ordered Ga<sub>0.625</sub>Al<sub>0.375</sub>Sb (space group #156) | PBEsol | C<sub>33</sub>: 113.0 GPa | C<sub>44</sub>: 23.64 GPa | ν (Hill average): 0.261 | hardness (Vickers, empirical estimate): 4.507 GPa | v<sub>L</sub> (polycrystal): 4.268 km/s | polycrystalline shear wave velocity: 2.427 km/s
AgAl<sub>2</sub>Cu<sub>5</sub> (space group #123) | PBEsol | C<sub>33</sub>: 159.2 GPa | C<sub>44</sub>: 85.58 GPa | ν (Hill average): 0.364 | v<sub>L</sub> (polycrystal): 5.095 km/s | polycrystalline shear wave velocity: 2.356 km/s | Debye characteristic temperature from elastic data: 338.5 K
AsBaBiOSr<sub>3</sub> (space group #107) | PBEsol | C<sub>33</sub>: 60.87 GPa | C<sub>44</sub>: 22.51 GPa | Γ-point frequency of the computational cell's topmost phonon branch: 292.8 cm⁻¹ | mixing energy relative to Sr<sub>4</sub>AsBiO and Ba<sub>4</sub>AsBiO in the I4mm structure: -10.80 meV/atom | ν (Hill average): 0.234 | v<sub>L</sub> (polycrystal): 3.720 km/s
CaCuN (space group #131) | PBEsol | C<sub>33</sub>: 138.1 GPa | C<sub>44</sub>: 41.57 GPa | ν (Hill average): 0.281 | v<sub>L</sub> (polycrystal): 6.330 km/s | polycrystalline shear wave velocity: 3.495 km/s | Debye characteristic temperature from elastic data: 471.2 K
C<sub>3</sub>TaTiW (space group #174) | HSE06 | C<sub>33</sub>: 819.6 GPa | C<sub>44</sub>: 84.84 GPa | ν (Hill average): 0.301 | v<sub>L</sub> (polycrystal): 6.541 km/s | polycrystalline shear wave velocity: 3.488 km/s | Debye characteristic temperature from elastic data: 525.0 K
NbPt<sub>2</sub>Zn<sub>3</sub> (space group #123) | PBEsol | C<sub>33</sub>: 202.2 GPa | C<sub>44</sub>: 109.7 GPa | directionally averaged bare plasma frequency: 4.951 eV | in-plane Drude plasma frequency: 5.113 eV | c-axis Drude plasma frequency: 4.611 eV | direction-averaged ρλ: 14.76 10⁻¹⁶ Ω m²
ordered W<sub>1.5</sub>Mo<sub>1.5</sub>AlC<sub>2</sub> (space group #156) | PBEsol | C<sub>33</sub>: 388.4 GPa | C<sub>44</sub>: 120.7 GPa | ν (Hill average): 0.305 | v<sub>L</sub> (polycrystal): 6.020 km/s | polycrystalline shear wave velocity: 3.187 km/s | Debye characteristic temperature from elastic data: 460.3 K
CaBi2SnO6 (space group R3) | HSE12 | C<sub>33</sub>: 77.50 GPa | C<sub>44</sub>: 28.73 GPa | ν (Hill average): 0.271 | v<sub>L</sub> (polycrystal): 3.653 km/s | polycrystalline shear wave velocity: 2.049 km/s | Debye characteristic temperature from elastic data: 275.3 K
GeVZr (space group #129) | PBEsol | C<sub>33</sub>: 314.8 GPa | C<sub>44</sub>: 101.4 GPa | ν (Hill average): 0.299
Sc3PtZn2 (space group P-3m1) | PBEsol | C<sub>33</sub>: 200.7 GPa | C<sub>44</sub>: 38.62 GPa | directionally averaged bare plasma frequency: 3.850 eV | in-plane Drude plasma frequency: 4.100 eV | c-axis Drude plasma frequency: 3.293 eV | direction-averaged ρλ: 13.03 10⁻¹⁶ Ω m²
HgP<sub>2</sub> (space group #98) | PBEsol | C<sub>33</sub>: 107.1 GPa | C<sub>44</sub>: 3.06 GPa | ν (Hill average): 0.404
HfTi3C2N2 (space group P4/mmm) | PBEsol | C<sub>33</sub>: 611.0 GPa | C<sub>44</sub>: 189.0 GPa | ν (Hill average): 0.203 | v<sub>L</sub> (polycrystal): 8.467 km/s | polycrystalline shear wave velocity: 5.169 km/s | Debye characteristic temperature from elastic data: 782.9 K
CdCuOS (space group #129) | HSE06 (remark: doubtful: it relaxed to a cell whose proportions differ from the given one's by over 8%) | C<sub>33</sub>: 8.08 GPa | C<sub>44</sub>: 2.28 GPa | ν (Hill average): 0.291
Cu<sub>8</sub>Ru (space group #139) | PBEsol | C<sub>33</sub>: 212.7 GPa | C<sub>44</sub>: 95.26 GPa | ν (Hill average): 0.363 | v<sub>L</sub> (polycrystal): 5.142 km/s | polycrystalline shear wave velocity: 2.387 km/s | Debye characteristic temperature from elastic data: 353.3 K
Pd<sub>3</sub>SrZn<sub>2</sub> (space group #191) | HSE06 | C<sub>33</sub>: 184.8 GPa | C<sub>44</sub>: 42.09 GPa | Γ-point frequency of the computational cell's topmost phonon branch: 236.5 cm⁻¹ | ν (Hill average): 0.290 | v<sub>L</sub> (polycrystal): 4.367 km/s | polycrystalline shear wave velocity: 2.377 km/s
ScHfN (space group P-6m2) | PBEsol | C<sub>33</sub>: 244.1 GPa | C<sub>44</sub>: 48.18 GPa | ν (Hill average): 0.251 | v<sub>L</sub> (polycrystal): 5.302 km/s | polycrystalline shear wave velocity: 3.058 km/s | Debye characteristic temperature from elastic data: 409.3 K
Mg<sub>2</sub>PtZn (space group #194) | PBEsol | C<sub>33</sub>: 138.9 GPa | C<sub>44</sub>: 24.46 GPa | ν (Hill average): 0.344 | v<sub>L</sub> (polycrystal): 4.268 km/s | polycrystalline shear wave velocity: 2.083 km/s | Debye characteristic temperature from elastic data: 268.5 K
Cu<sub>2</sub>MgSc (space group #194) | PBEsol | C<sub>33</sub>: 163.7 GPa | C<sub>44</sub>: 33.35 GPa | ν (Hill average): 0.320 | v<sub>L</sub> (polycrystal): 5.196 km/s | polycrystalline shear wave velocity: 2.673 km/s | Debye characteristic temperature from elastic data: 352.0 K
Bi<sub>2</sub>SnZn (space group #122) | PBEsol | C<sub>33</sub>: 55.37 GPa | C<sub>44</sub>: 21.10 GPa | ν (Hill average): 0.324 | v<sub>L</sub> (polycrystal): 2.890 km/s | polycrystalline shear wave velocity: 1.474 km/s | Debye characteristic temperature from elastic data: 151.5 K
GaPd<sub>2</sub>Y<sub>3</sub> (space group #123) | PBEsol | C<sub>33</sub>: 122.1 GPa | C<sub>44</sub>: 37.73 GPa | directionally averaged bare plasma frequency: 4.454 eV | in-plane Drude plasma frequency: 4.641 eV | c-axis Drude plasma frequency: 4.054 eV | direction-averaged ρλ: 13.64 10⁻¹⁶ Ω m²
KAgTiF6 (space group P312) | PBEsol | C<sub>33</sub>: 19.72 GPa | C<sub>44</sub>: 8.94 GPa | ν (Hill average): 0.344 | v<sub>L</sub> (polycrystal): 3.203 km/s | polycrystalline shear wave velocity: 1.560 km/s | Debye characteristic temperature from elastic data: 201.4 K
ordered YSe<sub>0.5</sub>S<sub>0.5</sub> (space group #160) | r2SCAN | C<sub>33</sub>: 160.4 GPa | C<sub>44</sub>: 65.46 GPa | ν (Hill average): 0.246 | v<sub>L</sub> (polycrystal): 5.514 km/s | polycrystalline shear wave velocity: 3.198 km/s | Debye characteristic temperature from elastic data: 373.1 K
AlN<sub>4</sub>RuW<sub>2</sub> (space group #156) | PBEsol | C<sub>33</sub>: 565.1 GPa | C<sub>44</sub>: 67.21 GPa | ν (Hill average): 0.385 | v<sub>L</sub> (polycrystal): 5.894 km/s | polycrystalline shear wave velocity: 2.546 km/s | Debye characteristic temperature from elastic data: 382.4 K
AsS<sub>3</sub>Sc<sub>4</sub> (space group #139) | PBEsol | C<sub>33</sub>: 255.4 GPa | C<sub>44</sub>: 39.26 GPa | ν (Hill average): 0.257 | v<sub>L</sub> (polycrystal): 6.729 km/s | polycrystalline shear wave velocity: 3.847 km/s | Debye characteristic temperature from elastic data: 487.7 K